monoclinic OsSbS in P21/c, monoclinic
functional: r2SCAN shifted to the HSE06 gap
theoretical absorption onset energy minus bandgap: 0.20 eV
photon energy at which the direct absorption coefficient reaches 10 μm⁻¹: 2.26 eV
α_dir(589 nm): 0.85 per μm
ideal solar cell efficiency for a 0.5 μm thick absorber with direct absorption only: 18.6 %